Simulation summary

| formula | space group | system | theory | result | measured |
|---|---|---|---|---|---|
| orthorhombic BaBr2 | - | - | DFT (PBEsol) | lowest optical phonon frequency at Γ (imaginary shown as negative) 28.22 cm-1; mean clamped-ion dielectric constant 3.856; isotropically averaged refractive index n(λ → ∞) 1.964 | refractive index = 1.75 (single value) |
| wurtzite InN | P63mc | -1.5% biaxial strain in the (11-20) plane | MACE-MPA-0 (machine-learned potential) | lowest optical phonon frequency at Γ (imaginary shown as negative) 89.51 cm-1 | - |
| GeSi5 | Pmma | pressure: 1.5 GPa | DFT (PBE) | lowest optical phonon frequency at Γ (imaginary shown as negative) 81.68 cm-1 | - |
| FeCo3PtNi3 | P-4m2 | - | MACE-MPA-0 (machine-learned potential) | lowest optical phonon frequency at Γ (imaginary shown as negative) 117.5 cm-1 | - |
| AlB2-type VB2 | P6/mmm | - | BLYP | lowest optical phonon frequency at Γ (imaginary shown as negative) 412.4 cm-1 | - |
| TaNbN2 | Pm | - | PET-OMAD-S (machine-learned potential) | lowest optical phonon frequency at Γ (imaginary shown as negative) 135.8 cm-1 | - |
| Cu2InAlO4 | P-3m1 | +1% biaxial strain in the (10-10) plane | PET-OMAD-S+D3(BJ) (machine-learned potential) | lowest optical phonon frequency at Γ (imaginary shown as negative) 46.01 cm-1 | - |
| Cd2AsBr | P3m1 | (0001)-plane biaxial strain: +0.5% | MACE-MPA-0+D3(BJ) (machine-learned potential) | lowest optical phonon frequency at Γ (imaginary shown as negative) 26.21 cm-1 | - |